NiBrI (R3m, No. 160), -1% (0001) biaxial strain by rev-vdW-DF2 -> average volume per atom 25.1 Å3/atom
HfSi5N8 (Pm), +2.4% biaxial strain in the (001) plane by DFT-PBEsol -> maximum distance from N to its first-shell neighbors 1.820 Å, lattice strain perpendicular to the (001) planes -1.882 %
ZrAl₂CaO₆ (P4/mmm, No. 123) by DFT-PBE -> enthalpy of formation -2.93 eV per atom
alpha-GeTe (R3m, No. 160), uniaxially strained by +1.5% along [11-20] by DFT-PBE -> computed band gap 0.46 eV [measured: unstrained GeTe (R3m): optical gap = 0.8 eV (crystalline, approximate absorption edge, probably Burstein-shifted above the true gap)]